With DFT (r2SCAN), we obtain for trigonal Sn2CuNi8Pd [#156] an electronic DOS in a window of about ±0.4 eV centered on the Fermi energy of 1.116 states/eV per atom.
With hybrid DFT (HSE06), we obtain for monoclinic Al7GaP2As6 [#6] (+1% biaxial strain parallel to (100)) a theoretical minimum direct band gap of 2.022 eV, an energy difference ΔE with respect to the unstrained lattice of 1.828 meV/atom and an average in-plane stress (tensile positive) of 1.428 GPa.
With DFT (r2SCAN), we obtain for monoclinic Hf4TeSe3 [#5] (+1.6% biaxial strain parallel to (010)) an energy difference ΔE with respect to the unstrained lattice of 7.555 meV/atom and an average in-plane stress (tensile positive) of 3.645 GPa.
With r2SCAN+D4, we obtain for cubic CaO2 [#205] (remark: doubtful) a CBM effective mass of 3.17 m_e.
With hybrid DFT (HSE06), we obtain for rhombohedral PdBa2S [#166] (lattice fixed to that of Ba2PdSe) a theoretical minimum direct band gap of 1.215 eV, a Voigt–Reuss–Hill shear modulus of 17.24 GPa, an E_VRH of 42.71 GPa, an elastic constant C11 of 48.98 GPa, an elastic constant C12 of 14.94 GPa and an elastic constant C13 of 16.64 GPa.
Calculations on tetragonal CuAgSr2S2F2 [#115] with DFT (PBEsol) yield a k at 193 nm of 1.441.
Calculations on NaBa3Ta2O9 [P-3m1] (+1.8% shear strain between [1-100] and [11-20]) with hybrid DFT (HSE06) yield an electronic DOS in a window of about ±0.4 eV centered on the Fermi energy of 0.499 states/eV per atom, an energy difference ΔE with respect to the unstrained lattice of 0.796 meV/atom and a τ of 0.999 GPa.
With CHGNet 0.3.0 (machine-learned potential), we obtain for rhombohedral TiZrMg2O6 [#146] (+2.4% biaxial strain parallel to (11-20)) an energy difference ΔE with respect to the unstrained lattice of 7.866 meV/atom and an average in-plane stress (tensile positive) of 4.555 GPa.
With r2SCAN+rVV10, we obtain for rhombohedral CuCo2Hf4 [#166] (remark: doubtful: it includes the strain energy of another functional's geometry) a formation energy per atom of -0.12 eV/atom.
With DFT (r2SCAN), we obtain for monoclinic Sr2GeO2S2 [#12] a lattice parameter along the a axis of 11.52 angstrom, a unit cell dimension b of 3.757 angstrom, a unit-cell edge length c of 6.926 angstrom, a mass density of 4.412 g/cm³, an average distance from each atom to its closest neighbor of 2.197 angstrom and a β (conventional cell) of 120.2 degrees.
With DFT (PBEsol), we obtain for cubic GaCr6Ge [#200] (+1.2% biaxial strain parallel to (001)) an average volume per atom of 11.9 Å^3/atom.
With r2SCAN+rVV10, we obtain for monoclinic C20H18 [#5] (+3.6% (001) biaxial strain, out-of-plane dimension fixed) an orientationally averaged effective hole mass (harmonic average) of 3.427 m_e, an energy difference ΔE with respect to the unstrained lattice of 1.305 meV/atom and an average in-plane stress (tensile positive) of 0.594 GPa.